Calculated properties

formula; space group; functional; remark; volume [Å³/atom]
SrCu2Al3; P6/mmm; r2SCAN meta-GGA; -; 17.9
AuCuIn4; P4/mmm, #123; HSE12+SOC; -; 22.2
Ru2SiGe; P21; HSE06 hybrid DFT; -; 13.5
KMgSbCl6; P312, #149; WC; -; 29.8
MnPt5; Cmmm, #65; PET-OMat-S (machine-learned potential); -; 15.3
BaSr3Sn2O8; Cm; rigid-ion Morse (force field); doubtful; 15.4
Cu4MnTe4; I-42m, #121; PET-OMat-S (machine-learned potential); -; 23.7
RuPN; Pmn21, #31; MACE-MPA-0 (machine-learned potential); -; 11.9
AlFeNi2C; P4/mmm, #123; r2SCAN meta-GGA; doubtful; 10.6
Fe4Pt4Pd2MnNi5; P2/m, #10; PET-OMat-S (machine-learned potential); -; 13.2
Ag2HgGeO2Te2; C2; HSE06 hybrid DFT; -; 21.9
Pt3S2O2; P4232; GGA-PBEsol; -; 16.2